| Crystal | Symmetry | System | Theory | Remark | Result |
|---|---|---|---|---|---|
| CsCl-type AuSc (110) surface | - | 9.5 Å film | HSE | - | density of states within about 0.2 eV of the Fermi energy 0.684 states/eV per atom |
| Zr2ScBa3O9 | No. 164 | neutral O vacancy (next to 2 Zr), 30-atom cell, from the pure elements | r²SCAN | doubtful: it includes the strain energy of another functional's geometry | defect formation enthalpy ΔHf 0.57 eV |
| Ga2In2N3As (11-20) surface | No. 160 | 5.3 Å film | r2SCAN+D3(BJ)-ATM | doubtful: it includes the strain energy of another functional's geometry | surface energy 1.13 J/m^2 |
| SnCdPb2Te4 | No. 160 | neutral Pb vacancy (site 1 of 2), 32-atom cell, from the pure elements | rev-vdW-DF2 | - | defect formation enthalpy ΔHf 1.64 eV |